Calculated properties

V2B2C (No. 166), compare: mixture by LDA => calculated band gap in LDA 0.00 eV
Li4CoO4 (No. 63), compare: mixture by LDA => calculated band gap in LDA 0.38 eV
BePO3F (No. 146), compare: mixture by LDA => calculated band gap in LDA 6.31 eV
MgNi2Sb (Fm-3m), compare: mixture by LDA => calculated band gap in LDA 0.00 eV
Cs2Li5Zn2Cl11 (No. 146), compare: mixture by LDA => calculated band gap in LDA 4.50 eV
rock-salt LaTe, compare: elements by LDA => calculated band gap in LDA 0.00 eV [experiment: band gap = 0 eV (NaCl type, a metal, no gap)]
LiO3 (No. 44), compare: mixture by LDA => calculated band gap in LDA 0.13 eV
MgCN2 (No. 166), compare: mixture by LDA => calculated band gap in LDA 3.56 eV